Computed values

Task: estimate the BEEF-vdW result for tetragonal AuSn4(110) [I4_1/a] (d_slab = 8.8 Å).
Answer: work function 4.20 eV

Q: What does hybrid DFT (HSE06) give for tetragonal CaPdNiP2(100) [I-4m2] (d_slab = 8.0 Å)?
A: The work function is 3.93 eV.

Task: estimate the DFT (LDA) result for trigonal Nb2C(10-10) [P-3m1] (d_slab = 10.8 Å).
Answer: work function 3.55 eV

Task: estimate the DFT (r2SCAN) result for a (11-20) film of Mn3N (about 8 Å thick, with Re for the outermost Mn).
Answer: work function 4.60 eV

Task: estimate the hybrid DFT (HSE06) result for tetragonal AuAgIn(001) [P4/nmm] (d_slab = 8.7 Å) (remark: doubtful).
Answer: work function 4.52 eV

Task: estimate the DFT (LDA) result for the (11-20) surface of SrAs [P-6m2] (14.4 Å film).
Answer: work function 2.83 eV

Task: estimate the DFT (PBEsol) result for tetragonal YCo4Sn2Ge4(001) [I-42m] (d_slab = 12.5 Å).
Answer: work function 4.83 eV

Q: What does DFT (r2SCAN) give for monoclinic Sc6Te2Se(010) [C2/m] (d_slab = 7.6 Å)?
A: The work function is 3.07 eV.

Task: estimate the DFT (PBEsol) result for cubic BaPdGe(001) [P2_13] (d_slab = 6.7 Å).
Answer: work function 3.19 eV

Task: estimate the hybrid DFT (HSE06) result for tetragonal V8Ir(100) [I4/mmm] (d_slab = 4.4 Å).
Answer: work function 3.61 eV

Task: estimate the DFT (r2SCAN) result for tetragonal MoCo8(001) [I4/mmm] (d_slab = 3.5 Å) (remark: doubtful: the cell isn't fully relaxed).
Answer: work function 4.52 eV

Task: estimate the DFT (PBEsol) result for tetragonal RuRh4(001) [I4/m] (d_slab = 3.8 Å).
Answer: work function 5.28 eV

Q: What does hybrid DFT (HSE06) give for a 2D form of monoclinic MnGeSe4 [P2/m] (1-layer-thick film)?
A: The work function is 5.69 eV.

Task: estimate the DFT (PBEsol) result for tetragonal LaIrPdGa2(100) [P4/nmm] (d_slab = 8.5 Å).
Answer: work function 3.86 eV

Task: estimate the DFT (PBEsol) result for tetragonal Ba2Y2Ge2O(100) [I4/mmm] (d_slab = 7.0 Å).
Answer: work function 2.90 eV

Q: What does DFT (PBEsol) give for trigonal WTiSiC3(11-20) [P3m1] (d_slab = 7.9 Å)?
A: The work function is 4.23 eV.

Task: estimate the DFT (r2SCAN) result for the (010) surface of SrAu2Sn2 [P21/m] (6.9 Å film).
Answer: work function 3.89 eV

Q: What does hybrid DFT (HSE06) give for tetragonal V3Au2(110) [I4/mmm] (d_slab = 4.3 Å)?
A: The work function is 4.41 eV.

Q: What does hybrid DFT (HSE06) give for the (110) surface of Sc6Se5 [C2/m] (10.8 Å film)?
A: The work function is 2.95 eV.

Q: What does HISS give for tetragonal BaSr4Zn(101) [P4/mmm] (d_slab = 11.6 Å)?
A: The work function is 2.51 eV.

Task: estimate the TM result for the (10-10) surface of MgIr2Sn2 [P-3m1] (11.6 Å film).
Answer: work function 4.60 eV

Q: What does DFT (PBEsol) give for the (10-10) surface of CoPt2Ni3 [P-3m1] (4.6 Å film)?
A: The work function is 5.23 eV.

Q: What does DFT (r2SCAN) give for trigonal Ni2AgIn2(11-20) [P3m1] (d_slab = 8.6 Å)?
A: The work function is 4.40 eV.

Q: What does DFT (PBEsol) give for the (100) surface of TiCoGe2 [P4/nmm] (3.7 Å film)?
A: The work function is 4.54 eV.

Q: What does DFT (r2SCAN) give for rhombohedral Co3Ge2(10-11) [R-3m] (d_slab = 16.6 Å) (remark: doubtful)?
A: The work function is 4.66 eV.

Task: estimate the DFT (r2SCAN) result for the (10-10) surface of Mg4Au3As [R-3m] (5.3 Å film).
Answer: work function 4.15 eV

Task: estimate the hybrid DFT (HSE06) result for rhombohedral Mg2Au4AgAl(11-20) [R-3m] (d_slab = 11.4 Å).
Answer: work function 4.39 eV

Task: estimate the DFT (PBEsol) result for orthorhombic MgZn3O4(100) [Cmcm] (d_slab = 7.8 Å).
Answer: work function 5.88 eV

Q: What does r²SCAN+SOC give for the (110) surface of Nb4WMo5 [P4/mmm] (4.5 Å film)?
A: The work function is 4.43 eV.

Q: What does DFT (LDA) give for rhombohedral Ir2Ni3(10-11) [R-3m] (d_slab = 9.1 Å)?
A: The work function is 4.89 eV.

Task: estimate the DFT (r2SCAN) result for tetragonal Nb2Rh2InSb(110) [I-42d] (d_slab = 8.7 Å).
Answer: work function 4.20 eV

Q: What does DFT (PBEsol) give for orthorhombic NiGe(110) [Pnma] (d_slab = 4.3 Å)?
A: The work function is 4.84 eV.